formula & case & method & result \\
\hline
reactant complex of the gas-phase silylation Cu(iPr-amd) + SiHCl3 → Cu(SiCl3) + HiPr-amd & singlet; HiPr-amd: N,N'-diisopropylacetamidine, iPr-amd: N,N'-diisopropylacetamidinate & ωB97X-D3(BJ) & Cu–N distance (bond broken in the reaction) 1.97 angstrom; Mayer bond order of the Cu–N bond broken in the reaction 1.09; H–Si distance (bond broken in the reaction) 1.64 angstrom; Mayer bond order of the H–Si bond broken in the reaction 0.45; separation of the copper and silicon atoms between which the reaction forms a bond 2.28 angstrom; Cu–Si Mayer BO (bond made in the reaction) 0.63 \\
gas-phase protolysis Cu(iPr-amd) + (CH3)3CNH2 → Cu((CH3)3CNH) + HiPr-amd & HiPr-amd: N,N'-diisopropylacetamidine, iPr-amd: N,N'-diisopropylacetamidinate & ωB97X-D3(BJ) & bond length r(Cu–N) (reactant 1, reacting bond) 2.02 angstrom; Cu-N Mayer BO (reacting bond, reactant 1) 0.97; Hirshfeld atomic charge on copper in reactant 1 0.36 e; reacting H-N bond distance in reactant 2 1.02 angstrom; MBO of the reacting H–N bond in reactant 2 0.99 \\